Relaxed structures from a DFT study of an ordered monolayer of C6H6O (R-OH → RO* + H*, R = phenyl, H* on a surface anion) on bare α-Al2O3(1-102)

They can include metastable forms, forms that only their symmetry keeps from distorting, and reference structures, such as a clean host or a free molecule. Many lattices were held, and may come from another functional. Learned potentials proposed many of the starting structures, and made any amorphous part.

A slab (24 Al, 12 C, 12 H and 38 O atoms), relaxed in rev-vdW-DF2 with the first 20 atoms held:
86
Lattice="4.1846 -2.2544 0 4.8583 9.0178 0 0 0 36" pbc="T T F"
O 1.942 0.214 1
O 2.412 2.869 1
O 4.371 4.723 1
O 4.842 7.378 1
Al 1.066 1.7 1.405
Al 4.136 2.955 1.405
Al 3.495 6.209 1.405
Al 6.565 7.464 1.405
O 3.613 -1.349 1.92
O 4.373 1.151 1.92
O 6.042 3.16 1.92
O 6.802 5.66 1.92
Al 2.884 0.315 2.686
Al 6.163 1.457 2.686
Al 5.314 4.824 2.686
Al 8.592 5.966 2.686
O 1.775 1.754 3.135
O 3.79 3.577 3.135
O 4.204 6.263 3.135
O 6.22 8.086 3.135
O 3.475 -0.098 4.43
O 5.491 1.716 4.426
O 5.901 4.401 4.429
O 7.915 6.231 4.429
Al 5.286 -0.2 4.817
Al 4.411 3.169 4.811
Al 7.717 4.311 4.82
Al 6.837 7.695 4.824
O 1.23 0.35 5.535
O 2.917 2.352 5.55
O 3.658 4.847 5.543
O 5.334 6.854 5.534
Al 5.46 5.147 6.233
Al 3.036 0.642 6.265
Al 2.176 4.005 6.268
Al 8.78 6.285 6.253
O 2.837 -1.274 6.621
O 4.862 0.545 6.621
O 5.266 3.207 6.61
O 7.267 5.054 6.615
O 4.743 5.388 7.934
O 5.195 8.102 7.93
O 2.393 0.938 7.961
O 2.749 3.603 8.028
Al 1.279 2.348 8.333
Al 4.561 3.428 8.302
Al 7.895 4.653 8.337
Al 2.155 -0.96 8.368
O 3.988 -0.746 9.104
O 6.369 3.824 9.073
O 7.149 6.305 9.112
O 4.708 1.771 9.161
Al 5.574 5.516 9.593
Al 4.808 8.752 9.82
Al 6.489 2.134 9.901
Al 3.215 0.825 9.96
O 1.708 -0.201 10.068
O 4.604 6.917 10.064
O 2.243 2.454 10.244
O 4.177 4.284 10.169
H 1.487 2.392 10.9
H 4.564 3.65 10.867
H 7.211 7.437 11.403
O 4.087 0.436 11.533
O 5.857 2.793 11.471
C 8.121 7.213 11.971
C 4.158 -0.73 12.205
H 7.501 5.235 12.589
H 4.06 5.301 12.602
C 8.235 6.031 12.732
C 6.133 2.638 12.799
C 1.024 1.34 13.131
H 1.725 2.159 13.303
H 4.088 2.203 13.3
C 3.25 5.064 13.296
C 5.082 8.117 13.643
C 5.093 2.347 13.696
C 1.143 0.145 13.828
H 5.178 7.192 14.212
H 1.97 0.02 14.533
C 3.497 4.955 14.666
H 4.518 5.076 15.037
C 5.353 2.229 15.06
C 6.648 2.408 15.556
H 4.529 2.004 15.742
H 2.665 4.572 16.625

A slab (24 Al, 12 C, 12 H and 38 O atoms), relaxed in rev-vdW-DF2 with the first 20 atoms held:
86
Lattice="4.1846 -2.2544 0 4.8583 9.0178 0 0 0 36" pbc="T T F"
O 1.942 0.214 1
O 2.412 2.869 1
O 4.371 4.723 1
O 4.842 7.378 1
Al 1.066 1.7 1.405
Al 4.136 2.955 1.405
Al 3.495 6.209 1.405
Al 6.565 7.464 1.405
O 3.613 -1.349 1.92
O 4.373 1.151 1.92
O 6.042 3.16 1.92
O 6.802 5.66 1.92
Al 2.884 0.315 2.686
Al 6.163 1.457 2.686
Al 5.314 4.824 2.686
Al 8.592 5.966 2.686
O 1.775 1.754 3.135
O 3.79 3.577 3.135
O 4.204 6.263 3.135
O 6.22 8.086 3.135
O 3.471 -0.107 4.431
O 5.488 1.72 4.428
O 5.902 4.407 4.43
O 7.918 6.23 4.429
Al 5.284 -0.207 4.815
Al 4.41 3.182 4.82
Al 7.715 4.309 4.815
Al 6.84 7.688 4.822
O 1.23 0.34 5.547
O 2.91 2.345 5.531
O 3.659 4.854 5.541
O 5.34 6.86 5.541
Al 2.164 4.014 6.233
Al 3.031 0.641 6.263
Al 5.461 5.155 6.261
Al 4.597 8.525 6.256
O 2.843 -1.29 6.637
O 4.851 0.537 6.607
O 5.271 3.221 6.62
O 7.281 5.054 6.609
O 2.77 3.562 7.935
O 2.377 0.911 7.959
O 4.81 5.437 7.96
O 5.188 8.077 7.982
Al 1.272 2.333 8.299
Al 3.7 6.862 8.303
Al 2.17 -0.992 8.388
Al 4.601 3.507 8.364
O 3.983 -0.732 9.112
O 4.747 1.775 9.136
O 6.408 3.779 9.061
O 7.163 6.289 9.161
Al 2.419 4.299 9.621
Al 4.835 8.802 9.715
Al 5.63 5.376 9.932
Al 3.221 0.865 9.977
O 1.71 -0.206 10.1
O 4.128 4.3 10.064
O 2.208 2.456 10.165
O 4.594 6.954 10.227
H 1.428 2.469 10.815
H 3.837 6.862 10.898
O 4.197 0.619 11.495
O 6.47 5.007 11.493
H 7.287 7.661 11.982
C 4.3 -0.364 12.433
H 6.228 2.534 12.423
C 3.342 -1.382 12.584
C 5.754 4.632 12.599
C 5.677 3.291 12.991
H 2.038 2.645 13.099
H 5.17 6.652 13.05
C 1.267 1.884 13.247
C 5.091 5.607 13.357
C 8.374 6.681 13.596
H 7.603 5.921 13.738
C 4.937 2.932 14.118
C 1.426 0.918 14.234
C 0.449 -0.063 14.427
H 4.884 1.881 14.412
C 4.363 5.246 14.489
H 2.327 0.929 14.855
C 4.28 3.906 14.875
H 3.844 6.015 15.068
H 5.432 8.199 15.205
H 3.702 3.621 15.757

A slab (24 Al, 12 C, 12 H and 38 O atoms), relaxed in rev-vdW-DF2 with the first 20 atoms held:
86
Lattice="-1.7554 6.7633 0 -6.6137 -2.2544 0 0 0 36" pbc="T T F"
O -4.201 0.615 1
O -2.243 2.468 1
O -6.427 4.723 1
O -1.772 5.124 1
Al -5.548 -0.554 1.405
Al -2.478 0.701 1.405
Al -6.663 2.955 1.405
Al -3.119 3.955 1.405
O -0.571 0.906 1.92
O -6.425 1.151 1.92
O -4.756 3.16 1.92
O -3.996 5.66 1.92
Al -4.635 1.457 2.686
Al -1.3 2.569 2.686
Al -5.485 4.824 2.686
Al -2.206 5.966 2.686
O -4.839 -0.501 3.135
O -2.823 1.323 3.135
O -7.008 3.577 3.135
O -2.41 4.008 3.135
O -5.308 1.719 4.429
O -0.709 2.153 4.428
O -4.894 4.407 4.429
O -2.879 6.227 4.429
Al -5.51 -0.197 4.821
Al -2.203 0.924 4.815
Al -6.388 3.178 4.815
Al -3.081 4.312 4.821
O -3.701 0.094 5.544
O -2.952 2.601 5.535
O -1.272 4.603 5.544
O -7.136 4.856 5.536
Al -1.15 2.896 6.242
Al -5.334 5.15 6.243
Al -4.44 1.765 6.263
Al -2.01 6.273 6.263
O -5.951 0.547 6.628
O -1.345 0.973 6.606
O -5.529 3.227 6.608
O -3.522 5.056 6.63
O -4.285 -1.358 7.956
O -3.849 1.368 7.961
O -1.857 3.154 7.953
O -8.033 3.624 7.962
Al -2.049 1.229 8.302
Al -6.234 3.482 8.305
Al -5.337 0.148 8.375
Al -2.908 4.658 8.378
O -6.86 -0.685 9.122
O -1.92 -0.449 9.1
O -6.103 1.806 9.102
O -4.432 3.821 9.136
Al -1.056 3.259 9.647
Al -5.239 5.511 9.651
Al -4.346 2.032 9.966
Al -1.916 6.545 9.962
O -4.42 0.184 10.089
O -1.991 4.695 10.088
O -2.459 2.051 10.2
O -6.645 4.305 10.212
H -2.047 1.393 10.875
H -6.247 3.634 10.884
O -0.94 0.394 11.471
O -5.143 2.624 11.487
H -6.527 0.345 12.521
H -3.412 0.962 12.639
C -0.445 0.51 12.747
C -4.657 2.73 12.763
C -6.573 -0.511 13.204
H -5.862 4.474 13.213
H -2.605 5.212 13.237
C -3.725 1.806 13.26
C -5.116 3.766 13.589
C -2.228 6.169 13.608
C -6.153 -0.375 14.528
C -3.24 1.936 14.562
H -5.787 0.593 14.877
H -2.508 1.214 14.933
C -4.634 3.878 14.893
C -1.798 6.312 14.928
C -6.2 -1.47 15.395
C -3.691 2.971 15.385
H -4.999 4.693 15.524
H -1.822 5.444 15.592
H -5.874 -1.361 16.432
H -3.311 3.067 16.404

A slab (24 Al, 12 C, 12 H and 38 O atoms), relaxed in rev-vdW-DF2 with the first 20 atoms held:
86
Lattice="4.1846 -2.2544 0 4.8583 9.0178 0 0 0 36" pbc="T T F"
O 1.942 0.214 1
O 2.412 2.869 1
O 4.371 4.723 1
O 4.842 7.378 1
Al 1.066 1.7 1.405
Al 4.136 2.955 1.405
Al 3.495 6.209 1.405
Al 6.565 7.464 1.405
O 3.613 -1.349 1.92
O 4.373 1.151 1.92
O 6.042 3.16 1.92
O 6.802 5.66 1.92
Al 2.884 0.315 2.686
Al 6.163 1.457 2.686
Al 5.314 4.824 2.686
Al 8.592 5.966 2.686
O 1.775 1.754 3.135
O 3.79 3.577 3.135
O 4.204 6.263 3.135
O 6.22 8.086 3.135
O 3.476 -0.1 4.426
O 5.49 1.719 4.429
O 5.9 4.401 4.433
O 7.916 6.228 4.429
Al 5.286 -0.198 4.816
Al 4.41 3.177 4.816
Al 7.714 4.302 4.82
Al 6.84 7.694 4.821
O 1.234 0.348 5.528
O 2.914 2.354 5.547
O 5.338 6.849 5.531
O 3.657 4.85 5.553
Al 4.597 8.531 6.23
Al 3.035 0.647 6.261
Al 2.166 4.01 6.268
Al 5.462 5.149 6.258
O 2.849 -1.278 6.612
O 4.855 0.545 6.618
O 5.26 3.214 6.62
O 7.275 5.046 6.622
O 5.226 8.1 7.892
O 2.384 0.931 7.961
O 2.728 3.606 8.018
O 4.768 5.386 7.973
Al 1.284 2.362 8.33
Al 4.549 3.471 8.319
Al 3.702 6.856 8.34
Al 2.19 -0.971 8.351
O 3.993 -0.737 9.093
O 6.354 3.822 9.104
O 7.182 6.318 9.105
O 4.678 1.79 9.162
Al 4.86 8.745 9.619
Al 5.637 5.518 9.77
Al 6.42 2.131 9.898
Al 3.191 0.84 9.977
O 4.62 6.959 10.029
O 1.706 -0.219 10.086
O 4.097 4.297 10.117
O 2.179 2.446 10.245
H 1.41 2.373 10.915
H 4.249 3.756 10.925
H 7.429 4.825 11.311
O 4.084 0.446 11.508
O 6.022 2.597 11.601
C 6.5 4.939 11.892
C 5.802 3.748 12.24
H 6.799 7.039 12.309
H 1.686 0.141 12.621
C 6.224 6.146 12.566
C 3.816 0.413 12.84
C 4.791 3.831 13.223
C 2.514 0.221 13.33
H 1.692 2.998 13.371
H 4.238 2.929 13.49
C 5.217 6.216 13.521
C 4.871 0.563 13.756
C 4.51 5.049 13.841
H 4.978 7.16 14.013
H 3.708 5.09 14.584
C 2.288 0.14 14.705
H 1.268 -0.005 15.07
C 4.629 0.506 15.126
C 3.338 0.281 15.613
H 5.465 0.624 15.82
H 3.151 0.227 16.687

A slab (36 Al, 12 C, 12 H and 56 O atoms), relaxed in rev-vdW-DF2 with the first 30 atoms held:
116
Lattice="-5.94 9.0178 0 -6.6137 -2.2544 0 0 0 36" pbc="T T F"
O -4.201 0.615 1
O -2.243 2.468 1
O -8.386 2.869 1
O -6.427 4.723 1
O -10.612 6.977 1
O -5.957 7.378 1
Al -5.548 -0.554 1.405
Al -2.478 0.701 1.405
Al -6.662 2.955 1.405
Al -3.119 3.955 1.405
Al -10.847 5.209 1.405
Al -7.303 6.209 1.405
O -7.185 -1.349 1.92
O -6.425 1.151 1.92
O -4.756 3.16 1.92
O -8.941 5.415 1.92
O -3.996 5.66 1.92
O -8.181 7.914 1.92
Al -7.914 0.315 2.686
Al -4.635 1.457 2.686
Al -8.82 3.712 2.686
Al -5.485 4.824 2.686
Al -9.669 7.078 2.686
Al -6.391 8.221 2.686
O -4.839 -0.501 3.135
O -2.823 1.323 3.135
O -9.023 1.754 3.135
O -7.008 3.577 3.135
O -11.192 5.831 3.135
O -6.594 6.263 3.135
O -7.321 -0.109 4.428
O -5.311 1.714 4.425
O -9.496 3.978 4.433
O -4.893 4.411 4.424
O -9.081 6.662 4.431
O -7.065 8.481 4.433
Al -5.508 -0.208 4.824
Al -2.206 0.921 4.821
Al -6.385 3.176 4.81
Al -3.083 4.3 4.817
Al -10.574 5.448 4.823
Al -7.271 6.574 4.821
O -3.702 0.083 5.537
O -7.887 2.348 5.53
O -2.957 2.594 5.523
O -7.133 4.86 5.531
O -5.457 6.867 5.553
O -11.321 7.108 5.552
Al -7.751 0.628 6.232
Al -4.446 1.744 6.246
Al -8.629 4.021 6.229
Al -5.343 5.163 6.241
Al -9.521 7.415 6.285
Al -6.204 8.537 6.28
O -5.948 0.534 6.634
O -1.36 0.97 6.627
O -5.518 3.224 6.584
O -3.527 5.059 6.626
O -9.705 5.483 6.622
O -7.702 7.302 6.641
O -8.449 0.924 7.899
O -3.882 1.361 7.931
O -7.995 3.626 7.917
O -4.249 -1.367 8.016
O -6.032 5.405 7.969
O -5.594 8.151 7.977
Al -9.563 2.331 8.334
Al -6.169 3.449 8.274
Al -10.389 5.794 8.326
Al -5.296 0.135 8.416
Al -2.111 1.251 8.353
Al -7.121 6.883 8.384
O -1.92 -0.461 9.098
O -4.461 3.828 9.11
O -10.271 4.09 9.115
O -6.839 -0.698 9.162
O -6.12 1.818 9.153
O -8.613 6.018 9.175
Al -7.719 0.975 9.638
Al -8.445 4.228 9.63
Al -5.207 5.513 9.708
Al -6.106 8.789 9.79
Al -4.285 2.037 9.994
O -8.628 2.469 10.03
Al -9.346 7.804 9.967
O -4.458 0.22 10.114
O -2.478 2.083 10.051
O -6.174 6.956 10.068
O -6.689 4.308 10.212
O -10.878 6.57 10.218
H -6.329 3.614 10.847
H -10.704 5.98 10.98
H -1.639 0.849 11.222
O -4.942 2.797 11.568
O -8.721 7.47 11.638
C -1.098 0.169 11.908
H -5.608 5.397 12.006
C -4.17 3.747 12.144
C -4.559 5.111 12.152
C -7.704 7.985 12.308
H -6.153 -0.643 12.355
C -10.28 3.84 12.627
C -6.642 -1.571 12.676
C -2.93 3.404 12.725
H -10.619 4.88 12.692
H -2.659 2.348 12.781
C -9.02 3.493 13.099
C -8.678 2.133 13.183
H -8.329 4.26 13.456
C -7.244 7.341 13.48
H -7.712 1.843 13.606
H -7.758 6.434 13.808
C -12.127 6.778 13.804
C -6.178 7.859 14.205
H -11.284 7.164 14.379
H -5.843 7.333 15.103

A slab (36 Al, 12 C, 12 H and 56 O atoms), relaxed in rev-vdW-DF2 with the first 30 atoms held:
116
Lattice="-5.94 9.0178 0 -6.6137 -2.2544 0 0 0 36" pbc="T T F"
O -4.201 0.615 1
O -2.243 2.468 1
O -8.386 2.869 1
O -6.427 4.723 1
O -10.612 6.977 1
O -5.957 7.378 1
Al -5.548 -0.554 1.405
Al -2.478 0.701 1.405
Al -6.662 2.955 1.405
Al -3.119 3.955 1.405
Al -10.847 5.209 1.405
Al -7.303 6.209 1.405
O -7.185 -1.349 1.92
O -6.425 1.151 1.92
O -4.756 3.16 1.92
O -8.941 5.415 1.92
O -3.996 5.66 1.92
O -8.181 7.914 1.92
Al -7.914 0.315 2.686
Al -4.635 1.457 2.686
Al -8.82 3.712 2.686
Al -5.485 4.824 2.686
Al -9.669 7.078 2.686
Al -6.391 8.221 2.686
O -4.839 -0.501 3.135
O -2.823 1.323 3.135
O -9.023 1.754 3.135
O -7.008 3.577 3.135
O -11.192 5.831 3.135
O -6.594 6.263 3.135
O -7.321 -0.109 4.431
O -5.312 1.717 4.425
O -9.495 3.979 4.435
O -4.893 4.413 4.427
O -9.083 6.657 4.43
O -7.065 8.481 4.429
Al -5.508 -0.203 4.823
Al -2.205 0.919 4.819
Al -6.385 3.178 4.812
Al -3.081 4.3 4.819
Al -10.576 5.443 4.825
Al -7.271 6.573 4.816
O -3.702 0.085 5.526
O -7.886 2.351 5.534
O -2.954 2.592 5.527
O -7.13 4.864 5.543
O -11.33 7.104 5.542
O -5.459 6.866 5.558
Al -7.747 0.625 6.236
Al -4.439 1.74 6.249
Al -8.636 4.032 6.236
Al -5.341 5.166 6.252
Al -9.531 7.408 6.263
Al -6.198 8.535 6.276
O -5.941 0.543 6.635
O -1.354 0.96 6.636
O -5.513 3.229 6.59
O -3.526 5.057 6.623
O -9.713 5.484 6.641
O -7.708 7.305 6.614
O -4.234 -1.345 7.949
O -8.446 0.925 7.896
O -3.869 1.359 7.941
O -7.989 3.625 7.921
O -6.025 5.419 8.008
O -5.626 8.098 8.003
Al -9.548 2.329 8.319
Al -6.171 3.434 8.271
Al -7.156 6.908 8.323
Al -5.258 0.123 8.414
Al -2.1 1.216 8.373
Al -10.392 5.844 8.398
O -6.831 -0.668 9.135
O -4.449 3.806 9.106
O -10.275 4.073 9.102
O -1.882 -0.489 9.161
O -6.104 1.823 9.173
O -8.554 6.014 9.184
Al -7.709 0.977 9.621
Al -8.462 4.226 9.636
Al -5.141 5.442 9.717
Al -5.983 8.873 9.774
Al -4.263 2.025 10.005
O -8.623 2.465 10.023
O -4.434 0.212 10.14
O -2.457 2.079 10.056
O -10.847 6.545 10.115
Al -9.411 7.723 10.074
O -6.693 4.318 10.244
O -6.176 6.913 10.179
H -6.925 6.744 10.803
H -6.354 3.61 10.868
H -1.605 0.871 11.21
O -4.881 2.799 11.594
O -8.529 7.407 11.657
C -1.063 0.254 11.952
H -5.605 5.357 12.017
C -4.12 3.774 12.13
C -4.536 5.133 12.084
H -6.16 -0.501 12.338
H -10.616 4.954 12.427
C -7.608 8.059 12.384
C -10.278 3.915 12.489
C -6.625 -1.427 12.696
C -2.869 3.486 12.717
H -2.569 2.441 12.819
C -9.01 3.61 12.966
C -8.645 2.259 13.127
H -8.328 4.407 13.27
H -7.672 2.013 13.563
C -7.139 7.469 13.576
C -6.149 -2.041 13.849
H -7.612 6.548 13.925
C -6.095 8.053 14.29
H -5.314 -1.611 14.404
H -5.744 7.568 15.205

A slab (36 Al, 12 C, 12 H and 56 O atoms), relaxed in rev-vdW-DF2 with the first 30 atoms held:
116
Lattice="12.5537 -6.7633 0 2.4292 4.5089 0 0 0 36" pbc="T T F"
O 10.311 -4.295 1
O 6.126 -2.041 1
O 10.781 -1.64 1
O 1.942 0.214 1
O 6.597 0.615 1
O 2.412 2.869 1
Al 9.435 -2.809 1.405
Al 12.505 -1.554 1.405
Al 5.251 -0.554 1.405
Al 8.32 0.701 1.405
Al 1.066 1.7 1.405
Al 4.136 2.955 1.405
O 11.982 -5.858 1.92
O 7.798 -3.603 1.92
O 12.742 -3.358 1.92
O 3.613 -1.349 1.92
O 8.558 -1.104 1.92
O 4.373 1.151 1.92
Al 11.253 -4.194 2.686
Al 14.532 -3.052 2.686
Al 7.069 -1.94 2.686
Al 10.348 -0.797 2.686
Al 2.884 0.315 2.686
Al 6.163 1.457 2.686
O 10.144 -2.755 3.135
O 12.16 -0.932 3.135
O 5.96 -0.501 3.135
O 7.975 1.322 3.135
O 1.775 1.754 3.135
O 3.791 3.577 3.135
O 11.845 -4.616 4.421
O 13.864 -2.788 4.42
O 7.653 -2.359 4.438
O 9.662 -0.534 4.432
O 3.475 -0.108 4.436
O 5.492 1.719 4.436
Al 13.655 -4.708 4.809
Al 9.471 -2.46 4.821
Al 12.775 -1.333 4.819
Al 5.29 -0.199 4.823
Al 8.588 0.926 4.824
Al 4.417 3.178 4.817
O 9.592 -4.173 5.522
O 11.277 -2.165 5.519
O 1.242 0.345 5.544
O 2.919 2.351 5.532
O 5.411 -1.907 5.555
O 7.092 0.096 5.553
Al 11.396 -3.87 6.23
Al 2.175 4.018 6.233
Al 7.231 -1.622 6.258
Al 10.53 -0.498 6.25
Al 3.027 0.648 6.257
Al 6.359 1.765 6.276
O 11.225 -5.805 6.612
O 13.223 -3.963 6.579
O 7.006 -3.542 6.641
O 9.042 -1.727 6.636
O 4.84 0.559 6.624
O 2.85 -1.281 6.653
O 10.772 -3.616 7.909
O 6.54 -1.304 7.94
O 11.157 -0.914 7.92
O 2.365 0.957 7.961
O 6.911 1.334 8.021
O 2.784 3.558 7.951
Al 13.759 -4.367 8.278
Al 5.433 0.153 8.329
Al 10.561 -5.473 8.372
Al 6.296 -3.306 8.377
Al 9.722 -2.215 8.368
Al 2.183 -1.05 8.392
O 12.362 -5.226 9.096
O 8.17 -3.006 9.106
O 13.14 -2.727 9.128
O 3.982 -0.688 9.139
O 8.895 -0.487 9.145
O 4.712 1.757 9.205
Al 7.355 -1.384 9.619
Al 2.416 4.31 9.636
Al 10.806 -0.292 9.666
Al 3.107 0.933 9.731
Al 11.54 -3.55 10.029
Al 6.598 2.101 9.967
O 10.1 -4.711 10.072
O 5.972 -2.473 10.064
O 10.555 -2.046 10.093
O 1.706 -0.182 10.075
O 6.449 0.135 10.229
O 2.21 2.478 10.242
H 1.392 2.466 10.875
H 5.925 -0.068 11.046
O 12.556 -3.886 11.502
O 6.09 2.525 11.608
H 10.302 -5.125 12.286
H 2.604 0.309 12.322
C 4.264 -1.073 12.381
C 12.335 -4.523 12.694
H 6.017 -2.282 12.74
C 3.629 0.157 12.677
C 11.114 -5.139 13.014
C 5.534 -1.326 12.957
H 1.766 2.715 13.369
C 4.239 1.076 13.54
C 13.391 -4.568 13.616
C 6.118 -0.399 13.823
H 3.74 2.024 13.758
C 5.475 0.805 14.121
C 10.967 -5.781 14.245
H 7.089 -0.625 14.273
H 12.445 -1.757 14.481
C 13.236 -5.225 14.835
H 5.944 1.534 14.785
C 12.021 -5.834 15.159
H 1.519 1.508 15.538
H 11.898 -6.349 16.114
